## O-enriched TiN(001)/monoclinic HfO2(010)/TiN(001) heterostructure (O excess of 7.5 nm⁻²), O atom (bonded to 1 H at 1.01 Å, 1 Ti at 2.05 Å and 2 Hf at 2.33 to 2.34 Å; bonded to the added H; 2.2 Å into the monoclinic HfO2(010) from the electrode's outer plane) at H on O's site (2.0 Å into the monoclinic HfO2(010) from the electrode's outer plane) in a stack
LAK ΔSCF on r2SCAN geometries results
remark: atoms' shifts narrowly missed their lab check; one small model of the interface; includes a wider rearrangement of the stack; atoms move off their sites; the oxide's binding energies are probably too high
core-level O 1s binding energy (from the Fermi level, calibrated to one measured line): 531.11 eV